DFT results

NbIrSi (space group F-43m); PBE0+SOC; B0: 227 GPa